At the RPBE level, the hcp Ru(0001) / 3 atomic planes of O-terminated rutile RuO2(100) / hcp Ru(0001) junction (ordered bottom → top, 12:5:12 lateral supercell, strained ≤3%, close-packed directions in parallel) (remark: the same calculation in r2SCAN missed its lab check; an idealized interface; a layer is distorted or partly rebuilt; a lower structure may exist) shows a work of adhesion of the interface between the lower Ru and the RuO₂ layer of 2.49 J m-2.
At the RPBE level, 7 atomic layers of Ta-terminated rocksalt TaN(111) sandwiched between C40 NbSi₂(0001) electrodes (bottom layer first, near-coincidence cell with 3, 7 and 3 surface unit cells, strain no more than 0.6%, twist angles between neighbouring crystals' close-packed directions θ1 = 17°, θ2 = 17°) (remark: the same calculation in r2SCAN missed its lab check; an idealized interface) shows a Wad of the TaN on the lower NbSi₂ of 4.07 J m-2.